{"compound": "interstitial V in amorphous Zr₄₁Si₁₁N₄₈", "system": "initially placed in the largest voids and relaxed, averaged over sites", "method": "PBEsol on r2SCAN geometries", "remark": "the same calculation in r2SCAN missed its lab check; a learned potential made the glass; single hops understate the barrier to diffusion", "smallest single-jump activation barrier [eV]": 1.33, "dissolution energy at the saddle point of the lowest-barrier hop, relative to bulk V [eV]": 1.26}
{"compound": "surface-hydroxylated m-ZrO₂(-111) (4.5 OH_br/nm²)", "system": "N atom (in C16H41HfN4; bonded to 2 C and Hf; N-C 1.46 to 1.47 Å, N-Hf 2.03 Å) of reacted Hf(NEt2)4 (turned into C16H41HfN4 (with H from the slab, on O)), θ = 0.56 nm⁻²", "method": "r2SCAN+rVV10", "remark": "other products may be lower", "height along the surface normal, measured from the adsorbate-free slab's topmost heavy atom [Å]": 3.4}
{"compound": "amorphous InZnO_x (In/Zn = 5/1)", "system": "O atom (bonded to 4 In; 2.46 Å from the defect) at an O vacancy (charge +2; the missing O was bonded to 3 In; nearest metals In at 2.3 Å, In at 2.5 Å, In at 2.8 Å, In at 3.2 Å and In at 3.2 Å)", "method": "DFT-r2SCAN", "remark": "such values missed their lab check; a learned potential made the glass", "¹⁷O quadrupolar coupling constant C_Q [MHz]": -2.80, "electric-field-gradient (EFG) asymmetry η": 0.58}
{"compound": "zircon (ZrSiO₄)", "system": "Al-on-Si substitution (Al(Si)), total magnetic moment 2 μB for q = +1 and 1 μB for q = 0", "method": "DD-r2SCAN", "remark": "the same atoms are lower as another defect; such values missed their lab check", "effective phonon frequency ħΩ for charge state +1 in the +1/0 configuration coordinate diagram [meV]": 36, "lattice relaxation energy in charge state 0, starting from the relaxed structure of charge state +1 [eV]": 1.29, "Huang–Rhys factor S for relaxation in charge state 0 from the geometry of charge state +1": 27, "effective phonon frequency ħΩ for charge state 0 in the +1/0 configuration coordinate diagram [meV]": 41}
{"compound": "monoclinic hafnium oxide", "space_group": "P2₁/c", "system": "N–Sc complex (N(O)–Sc(Hf)), charge -1, spin 1/2, on the O site with 4 Hf at a mean 2.20 Å, about C1 symmetry, nucleus: Hf with 6 O at 2.08 to 2.24 Å and 1 N at 2.19 Å, 2.19 Å from the atom with the most spin", "method": "r2SCAN on HSE06 geometries", "remark": "this charge is never the stable one", "local spin population from Voronoi analysis [electrons]": -0.008}
{"compound": "a free-standing (001) film of 6 cation layers cut from monoclinic (P21/c) ZrO2", "system": "2×1 cell, bare, doped with 1 Sn for Zr per 54 Å² cell, dopants in the second cation layer", "method": "r2SCAN on r2SCAN+rVV10 geometries", "remark": "the same calculation in r2SCAN+rVV10 missed its lab check", "segregation energy from the film's middle (negative if favorable) [eV per Sn]": -0.048}
{"compound": "AlN(10-10) facet whose top Al atoms each carry one OH and whose top N atoms each carry one H", "system": "etch step *NH + HI(g) → I (held as an anion, near the surface but with no covalent bond to it) + *NH-H (HI splitting its H-I bond), computational cell spanning 0.93 nm² in the surface plane", "method": "r2SCAN+rVV10", "remark": "not checked against measurements; other bonds change too; the surface is metastable, as it has a lower form", "relative energy of the product (separated reactants = 0) [eV]": -0.93}
{"compound": "(101) surface of α-cristobalite SiO₂ with 4.9 Q³ silanols/nm²", "system": "band of the torsion of OH bonded to Si (one mode per cell) at the reacting site after the step O-SiMe3* + ZrCp(NMe2)3 → O-Zr(C5H5)(NMe2)2* + SiMe3(NMe2) (earlier: SiMe3(NMe2) binds at O-H and loses NMe2 as HNMe2), cell covering 1.6 square nanometres", "method": "rev-vdW-DF2", "remark": "such values missed their lab check in r2SCAN+rVV10; the product may have lower forms", "harmonic frequency ω [1/cm]": 1001}
{"compound": "wz-ZnO with a cation-site Mn concentration of 33.3%", "system": "unstressed, one Zn₃₂Mn₁₆O₄₈ SQS, +P to −P along the lowest unconstrained path located, 48 f.u. switched", "method": "r2SCAN+rVV10", "remark": "an electronic state is unsure", "V_TS per cation [Å³]": 23.36, "axial ratio c/a at the transition state": 1.297}
{"compound": "Y_Ti defect at a head-to-tail 90° (101) domain wall in tetragonal PbTiO₃", "system": "defect charge -1, position (0.5, 0.5, 0.5) in the cell of the nonpolar reference structure, wall area per defect 89 Å²", "method": "PBEsol on r2SCAN+rVV10 geometries", "remark": "not checked against measurements; a lower bound", "clean-wall barrier for an equal wall area [eV]": 0.047}
{"compound": "amorphous GaZnO_x (Ga/Zn = 5/1)", "system": "O atom (bonded to 2 Ga and 1 Zn; 3.18 Å from the defect) at an O vacancy holding one H (charge -1; as H on metal; the missing O was bonded to 2 Ga and 1 Zn; nearest metals Ga at 1.4 Å, Ga at 1.8 Å, Zn at 2.8 Å, Ga at 3.2 Å and Ga at 3.3 Å)", "method": "HSE06 on r2SCAN geometries", "remark": "such values missed their lab check; a learned potential made the glass; metals trap two of the electrons", "¹⁷O quadrupolar coupling constant C_Q [MHz]": 5.88}
{"compound": "Al(iPr-amd)(C2H5)2 adsorbed on Al/Cu-terminated η2-CuAl(001) (axes b < c < a)", "system": "iPr-amd: N,N'-diisopropylacetamidinate", "method": "optB88-vdW//rev-vdW-DF2", "remark": "the same calculation in rev-vdW-DF2 missed its lab check; some starts fell apart, so it may be short-lived", "surface binding energy of the adsorbate, E_b (negative if bound) [eV]": -1.51, "formation energy relative to Al(s), CH₄(g), NH₃(g) and H₂(g) [eV]": 6.35}
{"compound": "silver (Ag)", "space_group": "Fm-3m", "system": "zinc on a silver site at a coherent twin boundary (CTB) on (111)", "method": "PBEsol on rescaled r2SCAN geometries (VASP)", "remark": "not checked against measurements", "segregation energy at the site closest to the fault plane (negative = bound) [eV]": -0.015}
{"compound": "substitutional P (for Sc) at the Al₃Sc(111)/Si-terminated cubic SiC(111) (3C) coincidence interface", "system": "1 solute per 1.16 nm², 4:13 surface unit cell match, twist angle 13.9°, SiC strain 4.1% and 4.1%", "method": "DFT-r2SCAN", "remark": "not checked against measurements; an idealized interface, with no sites tried inside the SiC; the conductor would break within itself first; includes a transfer of charge that parted faces wouldn't have", "impurity segregation energy to the cleaved SiC face from substitutional solution in bulk Al₃Sc (negative favours segregation) [eV]": -2.12}
{"compound": "As substituted for one Ta atom 0.9 Å beneath the N-terminated (10-11) surface of ε-TaN", "system": "optimized geometry has As off its nominal site", "method": "rev-vdW-DF2", "remark": "metastable, as a structure with a displaced host atom lies lower", "signed vertical distance of As above the clean slab's top atoms [Å]": 0.12, "off-site displacement of As [Å]": 1.64, "As–N nearest-neighbour distance [Å]": 2.05, "As–Ta nearest-neighbour distance [Å]": 2.64, "AIM atomic charge q_As [e]": -0.13, "max. host atom displacement [Å]": 1.15}
{"compound": "gas-phase dissociative electron attachment e⁻ + LaCl3(NHMe2) → LaCl3⁻ + HNMe2", "method": "CCSD(T)//ωB97X-D3(BJ)", "remark": "not checked against measurements", "E_th (thermochemical, 0 K) [eV]": -0.02}
{"compound": "reaction Ni(iPr-amd)2* → Ni(iPr-amd)* + iPr-amd* on Al/Ni-terminated NiAl(110) precovered with 2.4 CH3 per nm²", "system": "1.64 nm² cell, iPr-amd: N,N'-diisopropylacetamidinate", "method": "optB88-vdW//rev-vdW-DF2", "remark": "the same calculation in rev-vdW-DF2 missed its lab check on clean surfaces' barriers; only an estimate, as no saddle converged", "activation energy (E_a) relative to the adsorbed reactant state [eV]": 0.60}
{"compound": "AlSc", "space_group": "Pm-3m", "system": "vacancy-assisted Y migration, solute Y substituted for Al plus an Al vacancy as the starting pair, whose minimum-energy configuration has Y on the Sc site, rich conditions bounded by the pure elements or by vacancies forming spontaneously, ignoring competing phases", "method": "DFT-r2SCAN", "remark": "this method missed its lab check; the whole cell distorts, so it may depend on the cell's size; an upper bound; diffusion in real samples may be far faster", "E_a for diffusion, equilibrium c_v, Sc-rich [eV]": 2.98, "E_a for diffusion, equilibrium c_v, Al-rich [eV]": 3.96}
{"compound": "gas-phase protolysis Cu(dmap)2 + N2H4 → Cu(NH2NH)(dmap) + Hdmap", "system": "Hdmap: 1-dimethylamino-2-propanol, dmap: 1-dimethylamino-2-propoxide", "method": "ωB97X-D3(BJ)", "298 K reaction entropy at 1 bar [J/(mol K)]": 49.5, "reaction zero-point energy change ΔE_ZPE [kJ/mol]": -5.2}
{"compound": "nickel at a Σ5 (001) twist grain boundary in face-centered cubic rhodium", "system": "sitting substitutionally on Rh positions, solute excess counted as 1.38 solute atoms per nm²", "method": "r2SCAN + Landauer transport", "remark": "this method missed its lab check on pure metals' clean boundaries; what a magnetic solute adds depends strongly on the functional; the functionals differ on the solute's moment; may not be converged", "spin-up specific resistance [fΩ m²]": 0.871, "spin-down channel area-specific resistance [fΩ m²]": 0.825}
{"compound": "non-crystalline Ga₂O₃", "system": "O atom (bonded to 3 Ga; 3.68 Å from the defect) (the lower in shift of 2 such) at an O vacancy holding two H (charge 0; as two H on metals; the missing O was bonded to 3 Ga; nearest metals Ga at 1.9 Å, Ga at 2.2 Å, Ga at 2.6 Å, Ga at 2.7 Å and Ga at 2.9 Å)", "method": "DFT-r2SCAN", "remark": "not checked against measurements; a learned potential made the glass; with the core hole its sign may differ", "initial-state O 1s binding energy relative to the average for oxygen in the defect-free film [eV]": 0.14, "defect-induced initial-state shift in the O 1s binding energy of the same atom [eV]": 0.22}
{"compound": "amorphous InZnO_x (In/Zn = 1/5)", "system": "O atom (bonded to 2 In and 1 Zn at 1.86 to 2.17 Å), melt-quench model no. 6, without defects", "method": "r2SCAN with semicore states", "remark": "such values missed their lab check; a learned potential made the glass", "¹⁷O quadrupolar coupling constant C_Q [MHz]": 4.85}
{"compound": "reaction Hf(CH3O)(MeCp)* → Hf(CH3O)* + (MeCp)* on Hf/N-terminated HfN(100)", "method": "RPBE//rev-vdW-DF2", "activation energy (E_a) relative to the adsorbed reactant state [eV]": 2.26}
{"compound": "an extra Ge atom in amorphous SiOₓ with x = 1.5", "system": "charge +1, Fermi level at mid-gap, mean over cells' lowest sites", "method": "PBEsol on r2SCAN geometries", "remark": "not checked against measurements; the glass is a bond-switching model; charge or spin leaves the guest in some cells", "dissolution energy relative to bulk Ge [eV]": 3.07, "solution energy with a gas-phase Ge atom as reference [eV]": -1.07}